Calculated properties

formula & case & method & remark & result \\
\hline
heavily As-doped Si3Ge (P-4m2) with 3.12% substitution on the Ge sublattice (3.8×10²⁰ cm⁻³) & atomically ordered alloy, regular array of charge-neutral dopants, local symmetry -42m, undoped lattice constants from r2SCAN & r2SCAN & not checked against measurements & mean As nearest-neighbour bond length 2.434 Å; shift of As away from its nominal lattice site 0.00 Å; mean NN distance dNN of the replaced atom (undoped host) 2.396 Å \\
Ru (hcp) sigma-7 (21-30)[0001] symmetric tilt boundary containing O & areal solute density 1/0.61 nm⁻² & PBEsol & the same calculation in r2SCAN missed its lab check & E_seg,min (from a bulk Ru interstitial site, negative if bound) -2.14 eV \\
O-vacancy defect in an a-Ga-Zn-O film composition of Ga:Zn = 1:1 (atomic) & 162-atom supercell, sample 7 & r²SCAN + transition-state theory & a learned potential made the glass; not checked against measurements & log10 of the defect diffusion coefficient in cm²/s for charge state +2 at 100 °C -22.6; log10 of the defect diffusion coefficient in cm²/s for charge state +2 at 200 °C -18.1; log10 of the defect diffusion coefficient in cm²/s for charge state +2 at 300 °C -15.2; log10 of the defect diffusion coefficient in cm²/s for charge state +2 at 400 °C -13.2 \\
free-standing Hf0.5Zr0.5O2 slab (parent phase: monoclinic P21/c, orientation: (111), cation layers: 8) & alternating Hf and Zr planes, in-plane lattice parameters relaxed, as-cut areas used, clean surfaces & r²SCAN+rVV10 & not checked against measurements & ⟨dM–O⟩ for μ_2-O at the lower-E_vac surface 1.99 Å; avg. O Bader charge (bound to 2 cations, lower-E_vac face) -1.26 e; ⟨dM–O⟩ for μ_3-O at the lower-E_vac surface 2.14 Å; avg. O Bader charge (bound to 3 cations, lower-E_vac face) -1.33 e; ⟨dM–O⟩ for μ_4-O at the lower-E_vac surface 2.20 Å; avg. O Bader charge (bound to 4 cations, lower-E_vac face) -1.35 e \\
pristine Cu(111) & reaction HfI4 → HfI3* + I* at a full inhibitor layer of 3-hexyne (bound by hexyne → C6H9* + ½ H2; 2.7 per nm²), less one molecule per cell,, 1.48 nm² supercell, gas pressure 10 Pa & transition-state theory on rev-vdW-DF2//r²SCAN+rVV10 & not checked against measurements; the inhibitors move aside, over an unknown barrier; with estimated vibrations & Arrhenius activation energy of the reaction from the adsorbed state at 250 °C 0.12 eV; log10 of the forward rate constant from the adsorbed state (s⁻¹) at 250 °C 12.0; lg(k_rev/s⁻¹), T = 250 °C 8.9; log10 of the reaction probability at 250 °C 0.0 \\
(0001) GaN capped with Al2O3 & Al atom (bonded to 4 O at 1.74 to 1.85 Å; 2.1 Å from the defect's centre; 4.1 Å into the amorphous Al2O3 from the interface at the Ga face (0001) of GaN) at an O vacancy (charge +2; 3.6 Å into the amorphous Al2O3 from the interface at the Ga face (0001) of GaN) in a stack & r²SCAN ΔSCF on HSE06 geometries & atoms' shifts narrowly missed their lab check; one small model of the interface; the glass has partly ordered; includes a wider rearrangement of the stack; the frozen core made Al's shifts 12% off in test molecules & change in the same atom's Al 2p binding energy on introducing the defect 1.24 eV \\
Al-terminated θ-CuAl2(110) with a flat, clean surface & cut with its top layer 1.35 Å above the next (Al) layer, termination variant 1, 163 Å² surface cell & r2SCAN & not checked against measurements & k∥-conserving fraction of electron reflection 1; probability of electron reflection into another band 0.16 \\
HfO2 with the tetragonal P42/nmc structure & -3% biaxial strain relative to the polar phase's (001) plane, lowest-energy orientation for this phase & r2SCAN & the same calculation in r2SCAN+rVV10 missed its lab check & ΔE vs. polar Pca21 film 47.5 meV per formula unit \\